Simulation summary

- InGaSeTe in C2: AM05 calculated VBM–CBM gap 0.48 eV
- CrMn$_{2}$Cs$_{3}$F$_{12}$ in Amm2: r2SCAN meta-GGA (remark: doubtful: it includes the strain energy of another functional's geometry) ΔE$_{f}$ -3.04 eV per atom